DFT results

* InGaZnO4 in the R3m structure with 11.1% Ti occupancy of the Zn positions (dopant density 1.4×10²¹ cm⁻³), crystal with separate Ga and Zn layers, neutral dopants in a periodic supercell, undoped r2SCAN lattice parameters, without SOC: LAK on r2SCAN geometries (remark: not checked against measurements) percentage contribution of titanium to the conduction band minimum (CBM) 0.6 %, minority-spin CBM minus majority-spin CBM 0.008 eV